Computed values

compound  symmetry  system  method  remark  result
MgV2ZrO6  R3  spins ferromagnetic  HSE12  -  maximum local spin moment 1.874 Bohr magnetons
trigonal ordered Hf0.75Zr0.25S1.25Te0.75  P3m1  -  HSE06  doubtful: it includes the strain energy of another functional's geometry  E_f -1.44 eV atom⁻¹
monoclinic ordered CuBS1.5Se0.5  Pc  -  PBEsol  -  computed lowest direct band-gap energy E_dir 1.440 eV
rhombohedral LuHfN2  R-3m  -  r²SCAN  -  computed band gap E_g 0.00 eV